Calculated properties

- Pb3TaHf2O9 (space group P-3m1): r2SCAN calculated VBM–CBM gap 0.0 eV
- HfTa (space group Pm-3m), biaxial ε∥ = -2.25%, (001) plane: r2SCAN-L calculated VBM–CBM gap 0.0 eV
- NpBi2 (space group Cmce): r2SCAN calculated VBM–CBM gap 0.0 eV
- C12H8N2Te4 (space group P-1), under 0.5 GPa: HSE06+D3(BJ) (remark: doubtful: the cell isn't fully relaxed) calculated VBM–CBM gap 0.0 eV
- ordered Hf0.5Zr0.5Se1.75Te0.25 (space group Cm): HSE06+D3(BJ) calculated VBM–CBM gap 0.2 eV
- InAlSe2 (space group Cm): HSE06 calculated VBM–CBM gap 1.3 eV
- Ti5Mo4Ni (space group P4/mmm): PBEsol calculated VBM–CBM gap 0.0 eV
- Hg7O3Cl2 (space group Pbcm), (001) in-plane biaxial strain of +2%, no out-of-plane cell relaxation: PBEsol calculated VBM–CBM gap 1.0 eV
- VMnCoPd (space group Pmmm): LDA (remark: doubtful) calculated VBM–CBM gap 0.0 eV
- Ni2Te (space group Cmcm), in the unit cell of Ni2Se: HSE06 calculated VBM–CBM gap 0.0 eV
- CePtSi (space group P6_3/mmc): SCAN0 calculated VBM–CBM gap 0.8 eV [experiment: CePtSi (I41md): band gap 0 eV (a metal, no gap)]
- VMoPt8 (space group P4/m): HSE06 calculated VBM–CBM gap 0.0 eV
- Mg2CdS2Te (space group Cmc2_1), (001) in-plane biaxial strain of +4.5%, no out-of-plane cell relaxation: HSE06 calculated VBM–CBM gap 2.6 eV
- Ba4SbTe2I (space group I4/mmm): M06-SX calculated VBM–CBM gap 1.2 eV
- Ag3Cl5 (space group C2/m), uniaxially strained by +3% along [010]: HSE06 calculated VBM–CBM gap 0.0 eV
- ordered Cd0.25Hg0.75S (space group Amm2): r2SCAN (remark: doubtful: the gap is so narrow that the bands may be crossed or inverted) calculated VBM–CBM gap 0.1 eV
- krypton (space group P6_3/mmc), +2% axial strain along [1-100] at fixed cross-section: HSE06+D3 calculated VBM–CBM gap 8.6 eV [experiment: unstrained Kr (solid, Fm-3m): band gap 11.7 eV (20 K, optical absorption)]
- gadolinium zirconate (space group C2/m): M08-SO calculated VBM–CBM gap 7.9 eV
- C8H5FN2O6 (space group P-1): HISS+SOC calculated VBM–CBM gap 4.3 eV
- Zr4Ir7Ge6 (space group Im-3m), on the lattice of Zr4Co7Ge6: PBEsol calculated VBM–CBM gap 0.0 eV
- MgSc2Te4 (space group Ama2): HSE06 calculated VBM–CBM gap 2.3 eV
- hcp Ar (space group P63/mmc): rVV10 calculated VBM–CBM gap 8.3 eV [experiment: Ar (fcc, Fm-3m): band gap 14.19 eV]
- MnAl2 (space group P4/mmm), parallel (FM) spin order: r2SCAN calculated VBM–CBM gap 0.0 eV
- Zr2IrNi3Si4 (space group P-4m2), +1% biaxial strain in the (001) plane, other dimensions held: TPSS calculated VBM–CBM gap 0.0 eV